Simulation summary

| Formula | Space group | System | Functional | Result |
|---|---|---|---|---|
| Rb2NiF6 | Fm-3m | - | r2SCAN | mean electron effective mass 3.86 m_e |
| orthorhombic TaW | Cmmm | [100] axis strained uniaxially by +1.5% | PBEsol | lattice constant a 3.254 Å; lattice constant b 4.546 Å; lattice constant c 4.490 Å; density 18.24 g/cm³; mean distance to the nearest neighbour 2.772 Å; shortest distance from W to its first shell of neighbours 2.772 Å |
| InB2P3 | Cmcm | - | r²SCAN+rVV10 | density of states within about 0.4 eV of the Fermi level 0.141 states/eV per atom |
| tetragonal Tl2Te5 | I4/m | - | PBEsol | lowest optical phonon at the zone centre (negative if imaginary) 13.29 cm⁻¹ |